Calculated properties

We ran r²SCAN on Li3Mg2Cu2Al [I-4m2, no. 119] and found that its formation energy per atom is 0.0 eV atom⁻¹. When Ni3MnCl8 [R-3m, no. 166] is calculated with r2SCAN+U+rVV10, the formation energy per atom is -1.2 eV atom⁻¹. We ran GGA-PBE on TiRuOsGe [P4/nmm] and found that its formation energy per atom is -0.5 eV atom⁻¹. We ran r2SCAN+U on AlCrSbO6 [P312] and found that its formation energy per atom is -2.2 eV atom⁻¹. We ran r²SCAN on AuTl2 [I4/mcm, no. 140] and found that its formation energy per atom is 0.0 eV atom⁻¹. We ran r²SCAN on Ti4AlCO2 [P6_3/mmc, no. 194] and found that its formation energy per atom is -1.8 eV atom⁻¹. When K3MnCrO8 [R3m, no. 160] is calculated with r²SCAN, the formation energy per atom is -1.9 eV atom⁻¹. When Pd13Ga5 [C2/m, no. 12] is calculated with GGA-PBE, the formation energy per atom is -0.5 eV atom⁻¹.